Calculated properties

CsRbKTe3 (Amm2) was studied in DFT-r2SCAN, where its formation energy equals -1.03 eV/atom.